Computed values

Q: What does r2SCAN+rVV10 give for the (010) surface of Cd(H$_2$PO$_3$)$_2$·H$_2$O [P$\bar{1}$, no. 2] (outermost layer H, subsurface O)?
A: The surface energy per unit area is 0.31 J/m^2.

Q: What does r2SCAN with HSE06 band edges give for an Al-on-Si substitution in SrY$_2$Si$_3$O$_{10}$ [P$\bar{1}$, no. 2] (site 2i at 0.17 0.86 0.33, in the growth that favours it most) (remark: further charges may be stable)?
A: The E$_{form}$ at the VBM (q = +1) is 2.36 eV, the E$_{form}$ at the VBM (q = 0) is 1.70 eV and the E$_{form}$ at the VBM (q = -1) is 3.23 eV.

Task: estimate the r2SCAN result for a pair made of a Li-on-Zn substitution and an O vacancy defect in IGZO (InGaZnO$_4$) [P2/m, no. 10] (an ordered alloy).
Answer: E(+1/-1) - E$_{VBM}$ 1.91 eV

Task: estimate the r2SCAN result for the (110) surface of Hf$_2$CuGe$_4$ [Cmcm, no. 63] (outermost layer Hf, subsurface Ge, Ge and Cu).
Answer: WF 3.95 eV

Q: What does DD-RSH-CAM give for Mg on the Sr site in Sr$_2$MgTeO$_6$ [C2/m, no. 12]?
A: The E(+2/+1) - E$_{VBM}$ is 1.34 eV, the E$_{CBM}$ - E(+2/+1) is 5.04 eV, the E(+1/0) - E$_{VBM}$ is 1.64 eV, the E$_{CBM}$ - E(+1/0) is 4.75 eV, the E(0/-2) - E$_{VBM}$ is 5.84 eV and the E$_{CBM}$ - E(0/-2) is 0.54 eV.

Q: What does r2SCAN give for the (10$\bar{1}$2) surface of Sc$_3$AsP$_2$ [P$\bar{3}$m1, no. 164] (outermost layer Sc$_3$AsP$_2$, subsurface Sc$_3$AsP$_2$)?
A: The Δz of surface Sc (positive away from the slab center) is -0.10 Å, the Δz of surface P (positive away from the slab center) is 0.04 Å and the Δz of surface As (positive away from the slab center) is 0.14 Å.

Task: estimate the r2SCAN+rVV10 result for the (110) surface of ordered CuGaTe$_{1.5}$S$_{0.5}$ [C2, no. 5] (outermost layer Te, subsurface Ga, from the bulk band edges).
Answer: ionization potential (IP) 4.87 eV

Task: estimate the r2SCAN with HSE06 band edges result for a P self-interstitial in B$_2$AsP [P$\bar{4}$m2, no. 115] (in the growth that favours it most).
Answer: E$_{form}$ at the VBM (q = 0) 7.13 eV and E$_{form}$ at the VBM (q = -1) 8.08 eV

Q: What does r2SCAN with HSE06 band edges give for an Al-on-Mg substitution in strontium magnesium molybdate (Sr$_2$MgMoO$_6$) [I4/m, no. 87] (in the growth that favours it most) (remark: further charges may be stable)?
A: The defect formation energy E^f for a mid-gap Fermi level is -1.42 eV.

Task: estimate the r2SCAN with HSE06 band edges result for Bi on the Sb site in Ag$_2$BiSbSe$_4$ [Imma, no. 74] (in the growth that favours it most) (remark: Its formation energy is below zero at every Fermi level, so either the crystal takes up this defect in bulk, or a competing phase that would limit it isn't listed).
Answer: E$_{form}$ at the VBM (q = 0) -0.13 eV

Q: What does r2SCAN+rVV10 give for the (0001) surface of PtP$_2$O$_6$F$_2$ [P$\bar{3}$, no. 147] (outermost layer F, subsurface P, from the bulk band edges)?
A: The ionization potential (IP) is 7.98 eV.

Task: estimate the r2SCAN result for the (001) surface of Ca$_2$MgMoO$_6$ [P2$_1$/c, no. 14] (outermost layer 2 O, subsurface MgMo, from the bulk band edges).
Answer: EA 3.96 eV